Computed values

Within GGA-PBEsol, HfNbCSn [P-3m1] is found to have an E_f of -0.70 eV atom⁻¹.
A neutral Al interstitial in HfPt5Al [P4/mmm] (28-atom cell) was studied in r2SCAN+SOC, where its mean density of states in a window of roughly ±0.4 eV centred on E_F equals 0.133 states/eV per atom.
Pt6NbAl8 [P-31m] (far pair) was studied in r2SCAN+SOC (remark: doubtful: it includes the strain energy of another functional's geometry), where its pair interaction energy (negative = attractive) equals -0.131 eV.
YCo4Sn6 [I-42m] was studied in GGA-PBEsol, where its frequency of the lowest Γ-point optical mode (negative values denote imaginary frequencies) equals 60.98 cm^-1.